DFT results

In-Ga-Zn oxide (amorphous, 2:3:1 metal atomic ratio), In atom (with a share of the trapped electrons; neighbours O at 2.12, 2.19, 2.21 and 2.49 Å; nearest metal In at 2.70 Å; 3.76 Å from the defect) at interstitial H (charge -1; as a hydroxyl; nearest metals Ga at 2.4 Å, Ga at 2.5 Å, In at 2.6 Å, Ga at 2.8 Å and In at 3.2 Å) / DFT (r2SCAN) (remark: a learned potential made the glass; the structure isn't a minimum in HSE06; metals trap two of the electrons, and in HSE06 such forms are almost never as stable as charge +1) / gain of s electrons in the atom's sphere (relative to the same atom without the defect) 0.13
amorphous In-Ga oxide (In:Ga = 1:2), In atom (with a share of the trapped electrons; neighbours O at 2.11, 2.23, 2.27 and 2.30 Å; nearest metal In at 2.82 Å; 4.13 Å from the defect) at interstitial H (charge -1; as a hydroxyl; nearest metals Ga at 2.5 Å, Ga at 2.6 Å, In at 2.7 Å, In at 3.2 Å and Ga at 3.2 Å) / DFT (r2SCAN) (remark: a learned potential made the glass; metals trap two of the electrons, and in HSE06 such forms are almost never as stable as charge +1) / gain of s electrons in the atom's sphere (relative to the same atom without the defect) 0.15